monoclinic Ca$_{2}$NbN$_{3}$ (space group C2/c, #15) by GGA-PBEsol → volume 15 Å³ per atom
rhombohedral LaCl$_{2}$I (space group R$\bar{3}$m, #166) by vdW-DF-cx → volume 30 Å³ per atom